According to BEEF-vdW on rev-vdW-DF2 geometries, an ordered monolayer of C6H6O (R-OH → RO* + ½ H2, R = phenyl) on (111) face of bare nickel (remark: not checked against measurements; a small difference, which magnifies errors; at one density or more, a ring has leant over, and binds through its carbons) has a reaction energy per added molecule (on going from 3.21 to 3.85 per nm², negative if favourable) of -2.4 eV and a reaction energy per added molecule (on going from 3.85 to 4.81 per nm², negative if favourable) of -0.4 eV.